Q: What does RPBE//rev-vdW-DF2 give for ring opening of adsorbed cyclo[C(O)CCHCHCH] to CHCHCHCCO* on Cu(111)?
A: The barrier height from the adsorbed reactant to the transition state is 1.24 eV.

Task: estimate the LAK on r2SCAN geometries result for a Zn atom (bonded to 4 O at 1.93 to 2.03 Å) (the lower in coupling of 2 such) in amorphous InGaZnO4 of low density (5.24 g/cm³) (defect-free, quenched sample 5) (remark: such values missed their lab check; a learned potential made the glass).
Answer: zinc-67 quadrupolar coupling C_Q -20.1 MHz

Task: estimate the ωB97X-D3(BJ) result for gaseous HfCpBr3 (name: tribromo(cyclopentadienyl)hafnium).
Answer: shortest Hf–C bond length (central atom to ligand) 2.467 Å, longest center-to-ligand Hf–C distance 2.478 Å, Hf–Br interatomic distance (central atom to ligand) 2.493 Å, Br-Hf-Br bond angle 105 deg, smallest Br–Hf–Cp bond angle 113 deg and maximum Br–Hf–Cp_cent angle 114 deg

Task: estimate the ωB97X-D3(BJ) result for the saddle point for the gas-phase Si(CH3)4 + SiH4 → CH3Si(CH3)2SiH3 + CH4 silylation reaction (singlet path).
Answer: imaginary frequency magnitude 1062 cm^-1, Si–H distance for the extra bond between the two reactants 1.71 Å, Si-H Mayer bond order (extra bond between the reactants) 0.28 and sum of Hirshfeld charges on the atoms of the first reactant 0.22 e

Q: What does transition-state theory on r2SCAN+rVV10 give for H2 adsorbed on amorphous SiO2 with 4.1 OH per nm², carrying the product of O-H* + MoCp2H2 → O-MoH(C5H5)2* + H2 (1.45 nm² cell, gas at 10 Pa) (remark: not checked against measurements; one patch of a glass that a learned potential made; the precursor's own reaction is doubtful; the slab has a lower form)?
A: The log10 of the fractional coverage of physisorbed or chemisorbed intact molecules in equilibrium with the gas at 250 °C, not counting reactions is -7.5.

Q: What does ωB97M-V//ωB97X-D3(BJ) give for the gas-phase dissociation CHCl2I → CHCl2 + I (remark: not checked against measurements)?
A: The BDE at 0 K is 1.79 eV.

Q: What does PBEsol on rescaled r2SCAN geometries give for a free-standing 1.88 nm thick (110) film of Al3Sc [Pm-3m] (13 atomic layers, both faces Al-terminated)?
A: The Fermi-level DOS per atom is 0.457 states/(eV atom).

Q: What does CCSD(T)//ωB97X-D3(BJ) give for the vapor-phase elimination of atomic N from HC3N to give CHCC (parent molecule: cyanoacetylene) (remark: not checked against measurements)?
A: The BDE at 0 K is 8.32 eV.

Task: estimate the PBEsol + harmonic transition-state theory on rescaled r2SCAN geometries and vibrations result for He migration by the interstitial mechanism in TiSi2 [Fddd] (with a the shortest axis and c the longest, in the fastest direction, along [001], under 1 bar of He, as if the solution stayed dilute and no compound formed) (remark: not checked against measurements).
Answer: common logarithm of the permeability coefficient in atoms per metre per second at 100 °C -38.9, common logarithm of the permeability coefficient in atoms per metre per second at 400 °C -14.3 and common logarithm of the permeability coefficient in atoms per metre per second at 800 °C -2.9

Task: estimate the CCSD(T)//ωB97X-D3(BJ) result for the gas-phase dissociative ionization e⁻ + NHtBu → tBu + NH⁺ + 2 e⁻ (parent molecule: tert-butylaminyl radical) (remark: not checked against measurements; a ground state's spin is unsure; spin-contaminated).
Answer: thermodynamic threshold (T = 0 K) 16.78 eV

Task: estimate the HSE result for interstitial Sc in diamond cubic Si [Fd-3m] (charge +1, spin 1, about C3v symmetry, nucleus: Si with 4 Si at 2.32 to 2.35 Å, 4.83 Å from the atom with the most spin, mean of 3 alike) (remark: the ground state is unsure; the isotropic part lacks core polarization).
Answer: weakest principal silicon-29 hyperfine coupling -8.60 MHz, ²⁹Si A-tensor principal component of second-largest magnitude -9.19 MHz and ²⁹Si principal hyperfine coupling constant of largest magnitude -9.39 MHz

Task: estimate the transition-state theory on PBEsol result for a single Ru adatom on Ru(0001) with a 3:1 Ru:Ge mixed surface layer (remark: not checked against measurements; the added element's arrangement is assumed).
Answer: site-to-site jump frequency per path along the easiest direction at 25 °C 900 s⁻¹, site-to-site jump frequency per path along the easiest direction at 100 °C 79000 s⁻¹, site-to-site jump frequency per path along the easiest direction at 250 °C 1.3e+07 s⁻¹ and site-to-site jump frequency per path along the easiest direction at 400 °C 2.2e+08 s⁻¹

Task: estimate the LDA result for wurtzite-structure AlN containing 4.17 at.% magnesium and 2.08 at.% vanadium relative to total cations (stress-free, one quasi-random Al45Mg2VN48 cell).
Answer: clamped static relative permittivity perpendicular to the c axis 8.51 and low-frequency dielectric constant for E ∥ c, clamped cell 10.27

Task: estimate the r2SCAN+rVV10 on rescaled rev-vdW-DF2 geometries result for substitutional Sn at a site 4.4 Å below the Ir(111) surface (remark: the same calculation in rev-vdW-DF2 missed its lab check on pure metals).
Answer: impurity formation energy E_form for Sn in place of Ir, relative to the elemental solids α-Sn and Ir 0.63 eV

Q: What does scalar-relativistic r2SCAN give for an isolated system of one neutral helium atom and one neutral palladium atom (lowest electronic state found, relative to the separate atoms) (remark: not checked against measurements)?
A: The two-body interaction energy at 1.3 Å separation is 2.681 eV, the two-body interaction energy at 1.4 Å separation is 1.461 eV, the two-body interaction energy at 1.5 Å separation is 0.764 eV, the two-body interaction energy at 1.6 Å separation is 0.376 eV, the two-body interaction energy at 1.8 Å separation is 0.061 eV and the two-body interaction energy at 2 Å separation is -0.010 eV.

Task: estimate the B2GP-PLYP-D3(BJ)//ωB97X-D3(BJ) result for the reaction CH3CHF2(g) + e⁻ → CHF2CH2⁺(g, rearranged) + H⁻(g) + e⁻ (parent molecule: 1,1-difluoroethane) (remark: not checked against measurements).
Answer: thermodynamic threshold (T = 0 K) 11.43 eV

Q: What does r2SCAN ΔSCF give for the Ga–C complex (Ga_{i}–C_{O}) in beta-gallia [#12] (charge +3, on the Ga site with 4 O at 1.84 to 1.87 Å and the O site with 3 Ga at 1.84 to 1.94 Å, atom: C with 1 O at 1.56 Å and 3 Ga at 1.91 to 2.01 Å, part of the defect) (remark: such values missed their lab check; less sure, as charge may have moved towards the hole)?
A: The C 1s core-level shift with respect to the carbon interstitial in the +4 charge state is -7.29 eV and the final-state relaxation contribution to the C 1s BE shift (reference: C interstitial at charge +4) is -1.00 eV.

Q: What does r²SCAN give for S on the Co sublattice at the coincidence-site interface of B20 CoSi(001) and O-terminated α-quartz SiO2(0001) (most stable site, one solute atom per 1.54 nm², matched at 8:7 surface cells, rotated by 0°, SiO2 strained by 2.9% and 1.8%) (remark: an idealized interface, with no sites tried inside the SiO2; the partner has distorted; the host has moments that may be an artifact; the interface was relaxed in a higher electronic state)?
A: The distance from the S solute to the nearest Si atom is 2.10 Å, the distance from the S solute to the nearest Co atom is 2.30 Å, the distance from the S solute to the nearest O atom is 2.80 Å, the Q_Bader(S solute) is -1.23 e and the sulfur solute atomic volume from Voronoi analysis is 18.2 Å^3.

Q: What does PBE0-D3(BJ)/SMD//B3LYP-D4 with 12 explicit outer waters give for [Al(C6H5O7)(H2O)3] = [Al(C6H5O7)(OH)(H2O)2]⁻ + H⁺ in aqueous solution (ligand, in any protonation state: citrate) (remark: the same calculation in ωB97M-V/SMD missed its lab check; the method's mean absolute error on like measurements is 2.2 log units)?
A: The pKa (25 °C) is 4.9.

Task: estimate the r2SCAN + T-matrix and Boltzmann transport result for La on a lattice site in diamond (carbon) (charge +1, no free-carrier scattering) (remark: this method missed its lab check on dopants that give free carriers; rough, as it's largely extrapolated to long waves).
Answer: κ_lat(300 K) at a defect concentration of 1×10²¹ cm⁻³ 88.5 W/m-K

Task: estimate the GGA-PBEsol result for the band of the rock of CH3 bonded to Si (mixed with the antisymmetric Si-C stretch of CH3 bonded to Si; the 3rd highest in wavenumber of 3 such; 3 modes per cell) at the reacting site after the step SiMe3(NMe2) → SiMe3* + NMe2* on m-HfO2(-111) surface without adsorbates (1.3 nm² cell) (remark: not checked against measurements; the product may have lower forms; rough, from few k-points).
Answer: integrated IR absorption intensity per cell, summed over both in-plane polarisations 5.4 km/mol

Task: estimate the vdW-DF2 result for an ethanethiol molecule adsorbed on the clean (100) surface of TiN (coverage 0.86 per nm², intact).
Answer: minimum S-Ti distance between adsorbate S and surface Ti 2.80 Å

Task: estimate the HSE06 on r2SCAN geometries result for an O atom (bonded to 1 In and 3 Zn; 3.25 Å from the defect) at an O vacancy holding two H (charge +2; as one H on metal and a hydroxyl; the missing O was bonded to 2 In and 2 Zn; nearest metals Zn at 2.0 Å, In at 2.1 Å, In at 2.6 Å, Zn at 3.0 Å and Zn at 3.0 Å) in amorphous oxide of In and Zn in the atomic ratio 1:2 (remark: such values missed their lab check; a learned potential made the glass; the sign means little, as η is near 1).
Answer: ¹⁷O quadrupolar coupling constant C_Q -2.15 MHz

Q: What does DD-r2SCAN give for the N–N complex (N_{O}–N_{O}) in zinc monoxide (in its lowest form at each charge) (remark: not checked against measurements)?
A: The (2+/-) defect level above the top of the valence band is 2.13 eV, the pressure derivative of the (+2/-1) level position above the valence-band maximum is -25 meV/GPa and the d(EC − ET)/dp, +2/-1 level is 40 meV/GPa.